Relaxed structures from a DFT study of these cases:
- a 2-atom Nb cluster on β-Si3N4(10-10) with 4.5 NH2 and 4.5 NH per nm²
- a single Nb adatom on β-Si3N4(10-10) with 4.5 NH2 and 4.5 NH per nm²
- a 3-atom Nb cluster on β-Si3N4(10-10) with 4.5 NH2 and 4.5 NH per nm²
- a 4-atom Nb cluster on β-Si3N4(10-10) with 4.5 NH2 and 4.5 NH per nm²
- a 5-atom Nb cluster on β-Si3N4(10-10) with 4.5 NH2 and 4.5 NH per nm²
- a 6-atom Nb cluster on β-Si3N4(10-10) with 4.5 NH2 and 4.5 NH per nm²

They can include metastable forms and reference structures, such as a clean host or a free molecule. Learned potentials proposed many of the starting structures, and made any amorphous part.

A slab (H30N54Nb5Si36, net moment 1 μB), relaxed in rev-vdW-DF2 with the first 48 atoms held:
125
Lattice="11.5584 0 0 -1.5723 11.451 0 0 0 27.6" pbc="T T F"
H 10.956 0.417 2
H 8.768 2.326 2
H 6.58 4.234 2
H 4.391 6.142 2
H 2.203 8.051 2
H 0.014 9.96 2
H 4.838 0.961 3.159
H 2.649 2.87 3.159
H 0.461 4.778 3.159
H 9.831 6.686 3.159
H 7.642 8.595 3.159
H 5.454 10.504 3.159
Si 10.872 0.317 3.477
Si 8.683 2.225 3.477
Si 6.495 4.134 3.477
Si 4.306 6.042 3.477
Si 2.118 7.951 3.477
Si -0.071 9.859 3.477
N 5.232 0.477 3.956
N 9.247 0.663 3.975
N 3.044 2.386 3.956
N 7.058 2.571 3.975
N 0.855 4.294 3.956
N 4.87 4.48 3.975
N 10.225 6.203 3.956
N 2.681 6.388 3.975
N 8.037 8.111 3.956
N 0.493 8.297 3.975
N 5.848 10.02 3.956
N 9.863 10.205 3.975
N 0.355 1.511 4.179
N 9.725 3.42 4.179
N 7.536 5.328 4.179
N 5.348 7.237 4.179
N 3.159 9.145 4.179
N 0.971 11.054 4.179
Si 1.998 1.186 4.629
Si -0.19 3.095 4.629
Si 9.18 5.004 4.629
Si 6.991 6.912 4.629
Si 4.803 8.82 4.629
Si 2.614 10.729 4.629
Si 6.138 1.516 4.997
Si 3.95 3.425 4.997
Si 1.761 5.333 4.997
Si -0.427 7.242 4.997
Si 8.943 9.15 4.997
Si 6.754 11.059 4.997
N 7.269 0.619 5.954
N 5.072 2.508 5.962
N 2.874 4.412 5.957
N 0.686 6.327 5.961
N 10.059 8.233 5.962
N 7.866 10.138 5.954
N 2.095 1.259 6.362
N -0.073 3.178 6.365
N 9.298 5.093 6.365
N 7.115 7.02 6.371
N 4.93 8.92 6.37
N 2.701 10.799 6.363
Si 3.219 0.352 7.328
Si 1.045 2.26 7.331
Si 10.421 4.172 7.324
Si 8.225 6.081 7.322
Si 6.036 7.999 7.34
Si 3.839 9.891 7.313
Si 7.384 0.733 7.694
Si 5.176 2.627 7.703
Si 2.999 4.538 7.694
Si 0.818 6.455 7.699
Si 10.188 8.363 7.697
Si 7.999 10.277 7.683
N 9.029 0.402 8.148
N 4.636 4.205 8.183
N 2.457 6.119 8.165
N 0.263 8.034 8.2
N 9.627 9.94 8.165
N 4.134 1.416 8.306
N 6.812 2.29 8.252
N 1.945 3.337 8.328
N -0.249 5.256 8.328
N 9.111 7.168 8.337
N 4.783 10.943 8.299
N 0.157 1.243 8.434
N 9.521 3.133 8.394
N 7.313 5.049 8.38
N 5.142 6.963 8.408
N 2.947 8.866 8.4
N 6.94 9.074 8.396
N 0.752 10.79 8.432
Si 10.077 1.566 8.91
Si 7.907 3.508 8.891
Si 5.679 5.391 8.898
Si 3.502 7.295 8.908
Si 1.324 9.225 8.902
Si -0.885 11.109 8.911
H 7.508 8.48 9.019
H 2.194 2.969 9.248
H 0.02 4.869 9.233
H 9.416 6.754 9.22
H 4.252 11.3 9.235
H 4.197 1.23 9.326
Nb 5.688 10.313 10.399
N 9.895 1.422 10.617
N 7.821 3.407 10.646
N 5.571 5.212 10.605
N 3.234 7.128 10.61
N -0.989 10.796 10.611
N 1.375 9.203 10.661
H 9.31 0.635 10.975
H 5.065 4.437 11.042
H 3.223 6.167 10.953
H 1.664 8.272 11.003
H 9.64 10.579 10.977
Nb 6.708 1.347 11.067
H 8.732 3.235 11.083
H 7.305 4.192 11.062
H 0.471 9.508 11.051
H 10.69 1.609 11.228
H 5.693 6.008 11.23
H 3.88 7.7 11.183
Nb 3.271 10.553 11.237
H -0.507 11.439 11.245
Nb 5.103 1.093 12.822
Nb 5.228 10.682 12.875

A slab (H30N54Nb6Si36), relaxed in r2SCAN+rVV10 with the first 48 atoms held:
126
Lattice="11.5584 0 0 -1.5723 11.451 0 0 0 27.6" pbc="T T F"
H 10.956 0.417 2
H 8.768 2.326 2
H 6.58 4.234 2
H 4.391 6.142 2
H 2.203 8.051 2
H 0.014 9.96 2
H 4.838 0.961 3.159
H 2.649 2.87 3.159
H 0.461 4.778 3.159
H 9.831 6.686 3.159
H 7.642 8.595 3.159
H 5.454 10.504 3.159
Si 10.872 0.317 3.477
Si 8.683 2.225 3.477
Si 6.495 4.134 3.477
Si 4.306 6.042 3.477
Si 2.118 7.951 3.477
Si -0.071 9.859 3.477
N 5.232 0.477 3.956
N 9.247 0.663 3.975
N 3.044 2.386 3.956
N 7.058 2.571 3.975
N 0.855 4.294 3.956
N 4.87 4.48 3.975
N 10.225 6.203 3.956
N 2.681 6.388 3.975
N 8.037 8.111 3.956
N 0.493 8.297 3.975
N 5.848 10.02 3.956
N 9.863 10.205 3.975
N 0.355 1.511 4.179
N 9.725 3.42 4.179
N 7.536 5.328 4.179
N 5.348 7.237 4.179
N 3.159 9.145 4.179
N 0.971 11.054 4.179
Si 1.998 1.186 4.629
Si -0.19 3.095 4.629
Si 9.18 5.004 4.629
Si 6.991 6.912 4.629
Si 4.803 8.82 4.629
Si 2.614 10.729 4.629
Si 6.138 1.516 4.997
Si 3.95 3.425 4.997
Si 1.761 5.333 4.997
Si -0.427 7.242 4.997
Si 8.943 9.15 4.997
Si 6.754 11.059 4.997
N 5.059 2.505 5.949
N 2.89 4.428 5.941
N 0.693 6.322 5.948
N 10.055 8.226 5.947
N 7.254 0.599 5.954
N 7.867 10.145 5.953
N -0.101 3.166 6.348
N 9.274 5.078 6.346
N 2.132 1.293 6.362
N 7.106 6.998 6.354
N 4.918 8.909 6.356
N 2.736 10.832 6.363
Si 3.223 0.35 7.32
Si 1.021 2.244 7.285
Si 10.389 4.161 7.297
Si 8.217 6.067 7.306
Si 6.033 7.978 7.304
Si 3.841 9.887 7.307
Si 7.373 0.716 7.686
Si 5.181 2.627 7.674
Si 2.992 4.545 7.665
Si 0.78 6.427 7.681
Si 10.165 8.334 7.678
Si 7.984 10.258 7.686
N 9.619 9.91 8.145
N 9.004 0.382 8.199
N 6.8 2.285 8.155
N 4.617 4.191 8.164
N 2.419 6.093 8.2
N 0.241 7.999 8.166
N 0.132 1.209 8.344
N 1.94 3.321 8.27
N -0.252 5.213 8.265
N 5.121 6.928 8.341
N 9.118 7.132 8.302
N 2.924 8.846 8.347
N 6.923 9.055 8.302
N 4.729 10.97 8.309
N 4.114 1.431 8.365
N 9.484 3.129 8.353
N 7.315 5.03 8.358
N 0.746 10.756 8.358
Si 3.508 7.297 8.834
Si 10.076 1.588 8.853
Si 7.863 3.461 8.855
Si 5.696 5.37 8.861
Si 1.289 9.189 8.852
Si -0.892 11.091 8.851
H 4.65 0.864 9.023
H 1.371 3.704 9.092
H 9.375 6.757 9.21
H 7.201 8.665 9.192
H 5.024 10.567 9.189
H -0.313 5.098 9.295
Nb 2.839 2.695 10.35
N 7.797 3.176 10.548
N -1.147 10.951 10.545
N 10.166 1.619 10.603
N 5.594 5.269 10.562
N 3.412 7.135 10.579
N 1.197 9.021 10.552
H 10.441 0.695 10.948
H 6.881 3.011 10.949
H -1.142 10.007 10.907
H 9.266 1.914 10.985
H 4.989 4.554 10.988
H 4.324 6.998 11.01
H 2.889 7.903 10.999
H 0.653 8.286 10.991
H 1.039 0.092 11.115
H 8.332 3.806 11.141
H 6.426 5.424 11.112
Nb 2.282 5.129 11.206
H 1.333 9.813 11.164
Nb 0.405 2.978 11.41
Nb -0.091 5.229 12.134
Nb 2.858 2.772 12.732
Nb 1.453 4.345 13.707

A slab (H30N54Nb6Si36), relaxed in r2SCAN+rVV10 with the first 48 atoms held:
126
Lattice="11.5584 0 0 -1.5723 11.451 0 0 0 27.6" pbc="T T F"
H 10.956 0.417 2
H 8.768 2.326 2
H 6.58 4.234 2
H 4.391 6.142 2
H 2.203 8.051 2
H 0.014 9.96 2
H 4.838 0.961 3.159
H 2.649 2.87 3.159
H 0.461 4.778 3.159
H 9.831 6.686 3.159
H 7.642 8.595 3.159
H 5.454 10.504 3.159
Si 10.872 0.317 3.477
Si 8.683 2.225 3.477
Si 6.495 4.134 3.477
Si 4.306 6.042 3.477
Si 2.118 7.951 3.477
Si -0.071 9.859 3.477
N 5.232 0.477 3.956
N 9.247 0.663 3.975
N 3.044 2.386 3.956
N 7.058 2.571 3.975
N 0.855 4.294 3.956
N 4.87 4.48 3.975
N 10.225 6.203 3.956
N 2.681 6.388 3.975
N 8.037 8.111 3.956
N 0.493 8.297 3.975
N 5.848 10.02 3.956
N 9.863 10.205 3.975
N 0.355 1.511 4.179
N 9.725 3.42 4.179
N 7.536 5.328 4.179
N 5.348 7.237 4.179
N 3.159 9.145 4.179
N 0.971 11.054 4.179
Si 1.998 1.186 4.629
Si -0.19 3.095 4.629
Si 9.18 5.004 4.629
Si 6.991 6.912 4.629
Si 4.803 8.82 4.629
Si 2.614 10.729 4.629
Si 6.138 1.516 4.997
Si 3.95 3.425 4.997
Si 1.761 5.333 4.997
Si -0.427 7.242 4.997
Si 8.943 9.15 4.997
Si 6.754 11.059 4.997
N 5.066 2.503 5.947
N 2.87 4.408 5.943
N 10.072 8.239 5.931
N 7.863 10.131 5.946
N 7.254 0.603 5.953
N 0.695 6.334 5.951
N 2.109 1.281 6.357
N -0.086 3.181 6.359
N 9.305 5.114 6.368
N 7.096 6.997 6.354
N 4.908 8.904 6.357
N 2.726 10.817 6.359
Si 3.232 0.367 7.311
Si 1.04 2.264 7.317
Si 10.408 4.169 7.316
Si 8.221 6.09 7.314
Si 6.035 7.988 7.31
Si 3.861 9.915 7.309
Si 10.178 8.394 7.64
Si 7.389 0.744 7.685
Si 5.204 2.638 7.674
Si 3.003 4.538 7.665
Si 0.833 6.456 7.675
Si 7.985 10.266 7.672
N 4.636 4.211 8.121
N 2.467 6.125 8.139
N 9.633 9.948 8.121
N 9.025 0.39 8.151
N 6.843 2.325 8.179
N 0.252 8.037 8.161
N 4.151 1.434 8.282
N 1.933 3.361 8.281
N -0.244 5.26 8.323
N 9.153 7.174 8.287
N 6.952 9.05 8.288
N 4.769 10.981 8.295
N 0.153 1.245 8.403
N 9.52 3.139 8.384
N 7.314 5.07 8.38
N 5.139 6.958 8.38
N 2.958 8.882 8.389
N 0.752 10.789 8.377
Si 3.511 7.309 8.84
Si 1.327 9.228 8.842
Si 10.066 1.572 8.874
Si 7.906 3.524 8.883
Si 5.677 5.378 8.85
Si -0.892 11.117 8.865
H 0.184 4.785 9.132
H 8.68 7.446 9.2
H 4.984 10.642 9.222
H 4.251 1.177 9.253
H 1.897 3.239 9.287
H 7.029 8.81 9.277
Nb 10.452 6.542 10.245
N 5.448 5.114 10.527
N -1.07 10.849 10.543
N 9.808 1.45 10.569
N 7.873 3.438 10.638
N 3.346 7.192 10.588
N 1.281 9.073 10.593
H 8.223 2.513 10.914
H 4.811 4.425 10.896
H 3.895 6.386 10.898
H 0.443 9.548 10.936
H 9.928 10.084 10.924
H 9.928 0.529 10.97
H 6.927 3.583 10.978
H 3.788 7.989 11.044
H 2.073 9.549 11.02
H 10.303 2.139 11.141
H 0.727 0.089 11.242
H 6.042 5.568 11.222
Nb 1.125 6.875 11.541
Nb 9.199 4.982 11.911
Nb 8.476 7.414 11.89
Nb -0.033 4.921 12.342
Nb 10.486 7.38 12.957

A slab (H30N54Nb6Si36), relaxed in r2SCAN+rVV10 with the first 48 atoms held:
126
Lattice="11.5584 0 0 -1.5723 11.451 0 0 0 27.6" pbc="T T F"
H 10.956 0.417 2
H 8.768 2.326 2
H 6.58 4.234 2
H 4.391 6.142 2
H 2.203 8.051 2
H 0.014 9.96 2
H 4.838 0.961 3.159
H 2.649 2.87 3.159
H 0.461 4.778 3.159
H 9.831 6.686 3.159
H 7.642 8.595 3.159
H 5.454 10.504 3.159
Si 10.872 0.317 3.477
Si 8.683 2.225 3.477
Si 6.495 4.134 3.477
Si 4.306 6.042 3.477
Si 2.118 7.951 3.477
Si -0.071 9.859 3.477
N 5.232 0.477 3.956
N 9.247 0.663 3.975
N 3.044 2.386 3.956
N 7.058 2.571 3.975
N 0.855 4.294 3.956
N 4.87 4.48 3.975
N 10.225 6.203 3.956
N 2.681 6.388 3.975
N 8.037 8.111 3.956
N 0.493 8.297 3.975
N 5.848 10.02 3.956
N 9.863 10.205 3.975
N 0.355 1.511 4.179
N 9.725 3.42 4.179
N 7.536 5.328 4.179
N 5.348 7.237 4.179
N 3.159 9.145 4.179
N 0.971 11.054 4.179
Si 1.998 1.186 4.629
Si -0.19 3.095 4.629
Si 9.18 5.004 4.629
Si 6.991 6.912 4.629
Si 4.803 8.82 4.629
Si 2.614 10.729 4.629
Si 6.138 1.516 4.997
Si 3.95 3.425 4.997
Si 1.761 5.333 4.997
Si -0.427 7.242 4.997
Si 8.943 9.15 4.997
Si 6.754 11.059 4.997
N 7.277 0.617 5.919
N 5.064 2.498 5.94
N 7.866 10.131 5.943
N 2.874 4.411 5.951
N 0.696 6.323 5.952
N 10.062 8.225 5.952
N 2.092 1.29 6.369
N -0.108 3.188 6.367
N 9.271 5.092 6.366
N 7.083 7.004 6.357
N 4.904 8.906 6.353
N 2.699 10.834 6.362
Si 3.21 0.36 7.318
Si 1.014 2.27 7.319
Si 10.397 4.184 7.328
Si 8.209 6.095 7.315
Si 6.035 8.002 7.32
Si 3.832 9.888 7.276
Si 7.411 0.762 7.635
Si 5.202 2.652 7.659
Si 2.995 4.56 7.676
Si 0.818 6.466 7.682
Si 10.179 8.361 7.684
Si 7.985 10.27 7.671
N 9.041 0.423 8.099
N 6.851 2.342 8.086
N 4.634 4.212 8.127
N 9.621 9.938 8.146
N 2.456 6.13 8.184
N 0.265 8.038 8.172
N 4.711 11.041 8.212
N 1.974 3.316 8.302
N -0.215 5.239 8.293
N 9.135 7.15 8.299
N 2.92 8.864 8.334
N 6.92 9.091 8.283
N 0.131 1.246 8.406
N 4.118 1.459 8.359
N 9.509 3.166 8.446
N 7.304 5.073 8.39
N 5.133 6.967 8.387
N 0.735 10.791 8.39
H 5.542 0.127 8.768
H 3.381 2.022 8.815
Si 10.055 1.577 8.882
Si 7.865 3.504 8.86
Si 5.666 5.394 8.85
Si 3.519 7.339 8.87
Si 1.324 9.237 8.876
Si -0.899 11.11 8.863
H 1.607 3.48 9.232
H -0.559 5.379 9.233
H 8.771 7.308 9.231
H 6.747 9.089 9.298
N 5.445 5.184 10.542
Nb 4.879 10.835 10.477
N 9.988 1.403 10.648
N 7.771 3.427 10.634
N 3.483 7.228 10.634
N 1.184 9.091 10.637
N -1.013 10.856 10.559
H 0.291 9.575 10.837
Nb 4.629 0.983 10.862
H 7.036 4.093 10.891
H 5.065 4.324 10.942
H 3.988 6.358 10.852
H 1.014 8.127 10.923
H 10.909 1.149 10.995
H 8.625 3.821 11.032
H 2.555 7.11 11.032
H 9.685 10.507 10.977
H 9.727 2.263 11.118
H 5.867 5.799 11.23
H -0.45 11.407 11.204
Nb 8.416 0.099 11.922
Nb 6.819 1.653 11.93
Nb 4.483 8.857 11.97
Nb 2.711 10.262 11.993

A slab (H30N54Nb6Si36), relaxed in r2SCAN+rVV10 with the first 48 atoms held:
126
Lattice="11.5584 0 0 -1.5723 11.451 0 0 0 27.6" pbc="T T F"
H 10.956 0.417 2
H 8.768 2.326 2
H 6.58 4.234 2
H 4.391 6.142 2
H 2.203 8.051 2
H 0.014 9.96 2
H 4.838 0.961 3.159
H 2.649 2.87 3.159
H 0.461 4.778 3.159
H 9.831 6.686 3.159
H 7.642 8.595 3.159
H 5.454 10.504 3.159
Si 10.872 0.317 3.477
Si 8.683 2.225 3.477
Si 6.495 4.134 3.477
Si 4.306 6.042 3.477
Si 2.118 7.951 3.477
Si -0.071 9.859 3.477
N 5.232 0.477 3.956
N 9.247 0.663 3.975
N 3.044 2.386 3.956
N 7.058 2.571 3.975
N 0.855 4.294 3.956
N 4.87 4.48 3.975
N 10.225 6.203 3.956
N 2.681 6.388 3.975
N 8.037 8.111 3.956
N 0.493 8.297 3.975
N 5.848 10.02 3.956
N 9.863 10.205 3.975
N 0.355 1.511 4.179
N 9.725 3.42 4.179
N 7.536 5.328 4.179
N 5.348 7.237 4.179
N 3.159 9.145 4.179
N 0.971 11.054 4.179
Si 1.998 1.186 4.629
Si -0.19 3.095 4.629
Si 9.18 5.004 4.629
Si 6.991 6.912 4.629
Si 4.803 8.82 4.629
Si 2.614 10.729 4.629
Si 6.138 1.516 4.997
Si 3.95 3.425 4.997
Si 1.761 5.333 4.997
Si -0.427 7.242 4.997
Si 8.943 9.15 4.997
Si 6.754 11.059 4.997
N 5.06 2.505 5.949
N 2.889 4.425 5.94
N 0.692 6.321 5.946
N 10.055 8.227 5.947
N 7.255 0.599 5.954
N 7.867 10.144 5.952
N 9.273 5.079 6.347
N 2.134 1.294 6.362
N -0.1 3.167 6.351
N 7.105 6.998 6.356
N 4.915 8.907 6.357
N 2.734 10.829 6.364
Si 3.226 0.352 7.321
Si 1.025 2.247 7.286
Si 10.392 4.166 7.3
Si 8.218 6.07 7.308
Si 6.032 7.979 7.307
Si 3.842 9.888 7.31
Si 7.375 0.719 7.686
Si 5.184 2.632 7.673
Si 2.999 4.553 7.66
Si 0.786 6.432 7.677
Si 10.168 8.338 7.677
Si 7.986 10.26 7.685
N 9.622 9.915 8.144
N 9.008 0.386 8.195
N 6.804 2.289 8.155
N 4.622 4.199 8.158
N 2.426 6.101 8.181
N 0.246 8.004 8.161
N 0.136 1.212 8.347
N 1.944 3.328 8.275
N -0.246 5.217 8.266
N 9.123 7.135 8.301
N 6.925 9.059 8.3
N 4.73 10.974 8.308
N 4.114 1.438 8.361
N 9.489 3.136 8.361
N 7.32 5.036 8.367
N 5.124 6.934 8.354
N 2.93 8.851 8.361
N 0.751 10.761 8.363
Si 3.507 7.295 8.842
Si 10.078 1.59 8.853
Si 7.865 3.465 8.86
Si 5.699 5.374 8.867
Si 1.292 9.191 8.854
Si -0.888 11.094 8.854
H 4.636 0.881 9.038
H 1.357 3.735 9.06
H 9.369 6.772 9.217
H 7.187 8.68 9.201
H 5.01 10.584 9.199
H -0.31 5.132 9.297
Nb 2.837 2.695 10.348
N -1.146 10.947 10.548
N 10.17 1.619 10.601
N 7.798 3.175 10.553
N 5.594 5.267 10.567
N 3.392 7.115 10.585
N 1.195 9.009 10.554
H 10.449 0.697 10.946
H 6.881 3.005 10.95
H -1.176 10.001 10.904
H 9.273 1.917 10.99
H 4.979 4.553 10.985
H 4.303 6.991 11.023
H 2.858 7.882 10.998
H 0.609 8.295 10.971
H 1.055 0.066 11.122
H 6.428 5.405 11.12
H 8.328 3.802 11.152
H 1.328 9.799 11.169
Nb 2.274 5.106 11.26
Nb 0.432 2.946 11.401
Nb -0.023 5.22 12.235
Nb 2.909 2.757 12.741
Nb 1.405 4.182 13.773

A slab (H30N54Nb6Si36, net moment 2 μB), relaxed in r2SCAN+rVV10 with the first 48 atoms held:
126
Lattice="11.5584 0 0 -1.5723 11.451 0 0 0 27.6" pbc="T T F"
H 10.956 0.417 2
H 8.768 2.326 2
H 6.58 4.234 2
H 4.391 6.142 2
H 2.203 8.051 2
H 0.014 9.96 2
H 4.838 0.961 3.159
H 2.649 2.87 3.159
H 0.461 4.778 3.159
H 9.831 6.686 3.159
H 7.642 8.595 3.159
H 5.454 10.504 3.159
Si 10.872 0.317 3.477
Si 8.683 2.225 3.477
Si 6.495 4.134 3.477
Si 4.306 6.042 3.477
Si 2.118 7.951 3.477
Si -0.071 9.859 3.477
N 5.232 0.477 3.956
N 9.247 0.663 3.975
N 3.044 2.386 3.956
N 7.058 2.571 3.975
N 0.855 4.294 3.956
N 4.87 4.48 3.975
N 10.225 6.203 3.956
N 2.681 6.388 3.975
N 8.037 8.111 3.956
N 0.493 8.297 3.975
N 5.848 10.02 3.956
N 9.863 10.205 3.975
N 0.355 1.511 4.179
N 9.725 3.42 4.179
N 7.536 5.328 4.179
N 5.348 7.237 4.179
N 3.159 9.145 4.179
N 0.971 11.054 4.179
Si 1.998 1.186 4.629
Si -0.19 3.095 4.629
Si 9.18 5.004 4.629
Si 6.991 6.912 4.629
Si 4.803 8.82 4.629
Si 2.614 10.729 4.629
Si 6.138 1.516 4.997
Si 3.95 3.425 4.997
Si 1.761 5.333 4.997
Si -0.427 7.242 4.997
Si 8.943 9.15 4.997
Si 6.754 11.059 4.997
N 5.068 2.507 5.937
N 2.881 4.419 5.946
N 10.057 8.227 5.948
N 7.262 0.606 5.952
N 0.692 6.319 5.955
N 7.866 10.141 5.957
N 9.27 5.094 6.348
N 7.095 6.981 6.35
N 2.101 1.288 6.356
N -0.06 3.204 6.357
N 4.921 8.93 6.36
N 2.731 10.821 6.356
Si 3.199 0.329 7.288
Si 1.042 2.265 7.323
Si 10.384 4.161 7.287
Si 8.202 6.06 7.326
Si 6.021 7.959 7.292
Si 3.845 9.911 7.319
Si 7.389 0.708 7.678
Si 5.172 2.619 7.657
Si 2.965 4.549 7.669
Si 0.777 6.435 7.688
Si 10.147 8.323 7.68
Si 7.978 10.236 7.692
N 9.009 0.357 8.213
N 4.115 1.399 8.235
N 6.798 2.265 8.173
N 4.587 4.18 8.151
N 2.409 6.109 8.201
N 0.226 8.001 8.169
N 9.605 9.897 8.171
N 9.482 3.109 8.29
N -0.247 5.201 8.309
N 5.093 6.915 8.291
N 9.117 7.123 8.298
N 2.922 8.86 8.348
N 6.91 9.033 8.312
N 0.124 1.215 8.354
N 1.944 3.336 8.365
N 7.31 5.043 8.421
N 0.731 10.757 8.364
N 4.767 10.961 8.36
Si 10.051 1.594 8.837
Si 3.512 7.293 8.806
Si 1.29 9.183 8.834
Si -0.907 11.097 8.839
Si 7.9 3.46 9.022
H 1.284 3.784 8.999
Si 5.651 5.381 8.986
H 5.296 10.382 9.008
H 4.021 1.24 9.245
H -0.707 5.427 9.184
H 7.21 8.61 9.184
H 9.006 7.034 9.322
Nb 6.145 1.88 10.385
Nb 4.265 3.499 10.406
N 1.212 8.899 10.541
N -1.149 10.95 10.543
N 10.027 1.667 10.614
N 3.612 7.272 10.587
H 4.203 8.067 10.848
H 10.774 2.312 10.884
H 0.323 8.574 10.892
H 10.168 10.034 10.89
H 10.335 0.766 10.985
Nb 7.212 5.14 11.037
H 2.683 7.513 10.953
H 1.572 9.622 11.154
H -0.485 11.395 11.165
N 8.587 6.71 11.311
Nb 8.103 2.785 11.466
Nb 4.697 5.558 11.699
H 8.228 7.572 11.715
H 9.448 6.498 11.811
Nb 5.697 3.359 12.763
N 4.661 5.009 13.842
H 3.763 4.773 14.258
H 5.156 5.608 14.496

A slab (H30N54Nb6Si36), relaxed in PBEsol with the first 48 atoms held:
126
Lattice="11.5584 0 0 -1.5723 11.451 0 0 0 27.6" pbc="T T F"
H 10.956 0.417 2
H 8.768 2.326 2
H 6.58 4.234 2
H 4.391 6.142 2
H 2.203 8.051 2
H 0.014 9.96 2
H 4.838 0.961 3.159
H 2.649 2.87 3.159
H 0.461 4.778 3.159
H 9.831 6.686 3.159
H 7.642 8.595 3.159
H 5.454 10.504 3.159
Si 10.872 0.317 3.477
Si 8.683 2.225 3.477
Si 6.495 4.134 3.477
Si 4.306 6.042 3.477
Si 2.118 7.951 3.477
Si -0.071 9.859 3.477
N 5.232 0.477 3.956
N 9.247 0.663 3.975
N 3.044 2.386 3.956
N 7.058 2.571 3.975
N 0.855 4.294 3.956
N 4.87 4.48 3.975
N 10.225 6.203 3.956
N 2.681 6.388 3.975
N 8.037 8.111 3.956
N 0.493 8.297 3.975
N 5.848 10.02 3.956
N 9.863 10.205 3.975
N 0.355 1.511 4.179
N 9.725 3.42 4.179
N 7.536 5.328 4.179
N 5.348 7.237 4.179
N 3.159 9.145 4.179
N 0.971 11.054 4.179
Si 1.998 1.186 4.629
Si -0.19 3.095 4.629
Si 9.18 5.004 4.629
Si 6.991 6.912 4.629
Si 4.803 8.82 4.629
Si 2.614 10.729 4.629
Si 6.138 1.516 4.997
Si 3.95 3.425 4.997
Si 1.761 5.333 4.997
Si -0.427 7.242 4.997
Si 8.943 9.15 4.997
Si 6.754 11.059 4.997
N 7.279 0.62 5.922
N 5.063 2.498 5.948
N 2.877 4.415 5.957
N 0.7 6.327 5.96
N 10.066 8.23 5.959
N 7.868 10.131 5.951
N 2.095 1.298 6.377
N -0.108 3.193 6.375
N 9.271 5.093 6.374
N 7.086 7.007 6.363
N 4.907 8.907 6.357
N 2.698 10.838 6.364
Si 3.221 0.373 7.331
Si 1.018 2.278 7.331
Si 10.403 4.193 7.344
Si 8.216 6.103 7.327
Si 6.044 8.013 7.333
Si 3.841 9.902 7.281
Si 7.414 0.769 7.644
Si 5.212 2.658 7.673
Si 3.006 4.574 7.686
Si 0.828 6.477 7.694
Si 10.189 8.369 7.696
Si 7.989 10.275 7.683
N 9.051 0.434 8.1
N 6.866 2.36 8.085
N 4.645 4.226 8.139
N 2.466 6.141 8.207
N 0.275 8.049 8.192
N 9.628 9.947 8.168
N 4.707 11.06 8.216
N 1.991 3.317 8.328
N -0.201 5.242 8.32
N 9.149 7.152 8.322
N 2.929 8.876 8.345
N 6.93 9.093 8.311
N 0.138 1.264 8.442
N 4.104 1.486 8.394
N 7.315 5.091 8.424
N 5.144 6.981 8.414
N 0.741 10.806 8.41
N 9.521 3.184 8.489
H 3.321 2.109 8.742
H 5.52 0.152 8.845
Si 10.049 1.583 8.909
Si 7.867 3.514 8.892
Si 5.672 5.406 8.88
Si 3.53 7.358 8.902
Si 1.338 9.253 8.901
Si -0.892 11.123 8.89
H 1.558 3.539 9.228
H -0.622 5.451 9.226
H 8.736 7.348 9.237
H 6.717 9.121 9.335
Nb 4.866 10.829 10.432
N 5.431 5.197 10.58
N -1.006 10.872 10.599
N 9.948 1.371 10.681
N 7.735 3.435 10.669
N 3.491 7.247 10.674
N 1.186 9.103 10.668
Nb 4.573 0.987 10.781
H 0.277 9.601 10.848
H 7.065 4.189 10.914
H 4.02 6.366 10.873
H 10.835 0.919 10.966
H 5.095 4.298 10.971
H 1.01 8.127 10.951
H 9.719 10.448 11.031
H 8.631 3.702 11.101
H 2.551 7.104 11.067
H 9.924 2.275 11.172
H -0.41 11.403 11.25
H 5.85 5.828 11.273
Nb 6.736 1.682 11.833
Nb 8.35 0.151 11.899
Nb 2.704 10.278 11.949
Nb 4.468 8.88 11.959
